{"formula": "CaZn2P2", "sg": "P-3m1", "xc": "perturbation theory (r2SCAN)", "electronic permittivity, as AMSET was given it": 9.6}
{"formula": "ZrCoGe", "sg": "Pnma, orthorhombic", "xc": "r²SCAN", "volume [Å³ per atom]": 15.6}
{"formula": "Ta8W(310) surface", "sg": "I4/mmm, tetragonal", "xc": "r2SCAN+rVV10", "surface energy [J/m²]": 3.15}
{"formula": "Na13Cd2(10-1) surface", "sg": "P-1, triclinic", "xc": "r2SCAN+rVV10", "surface energy [J/m²]": 0.31}
{"formula": "hexagonal GaTe", "sg": "P63/mmc", "xc": "HSE06, with r2SCAN's spin-orbit correction", "calculated band gap in the photodiode [eV]": 0.80}
{"formula": "La4Pt3Ag", "sg": "Pmm2, orthorhombic", "case": "spin-orbit: if heavy", "xc": "Eliashberg theory (on r2SCAN's linear response, with PBEsol's spin-orbit correction)", "superconducting temperature by isotropic Eliashberg theory in r2SCAN, with any correction for spin-orbit coupling [K]": 0.5, "superconducting temperature by anisotropic Eliashberg theory in r2SCAN, with any correction for spin-orbit coupling [K]": 0.6, "electron-phonon coupling λ": 0.495, "logarithmic mean energy of the phonons that couple [meV]": 7.9, "Sommerfeld coefficient γ in r2SCAN, with any correction for spin-orbit coupling [mJ/(mol K²)]": 21.13, "London penetration depth without defects in r2SCAN, with any correction for spin-orbit coupling [nm]": 56}
{"formula": "ScInSn", "sg": "Cmcm, orthorhombic", "xc": "r²SCAN", "volume [Å³ per atom]": 23.9}
{"formula": "In3AlN4", "sg": "Cm, monoclinic", "xc": "HSE", "net magnetic moment [μB per atom]": 0.00}